Calculated properties

- O vacancy near the amorphous Al2O3/amorphous SiO2 interface, 5.2 Å into the amorphous Al2O3 from interface 1: r2SCAN meta-GGA (remark: one site in one model; a metastable level in HSE06; the glass itself may hold the carrier; a nearby site is lower; a lower state of another sort isn't counted; includes a wider rearrangement of the stack; a lower structure may be missing; the same calculation in HSE06 missed its lab check) thermodynamic transition level ε(+2/+1) relative to the valence band maximum of amorphous Al2O3 3.78 eV